Calculations on the reaction Ge-Ge + H2S → Ge-SH + H-Ge of one molecule with one Ge-Ge bond in amorphous-phase GeSe (at one 2.5 Å bond picked for a low product and as typical, with the attacked Ge bonded to 3 Se and 1 Ge, and the leaving Ge to 4 Ge at angles of 82°, 107° and 112° to the bond) with r2SCAN on r2SCAN+rVV10 geometries (remark: not checked against measurements; a learned potential made the glass) yield a ΔE(free molecule + empty glass → pre-reaction complex) of 1.30 eV.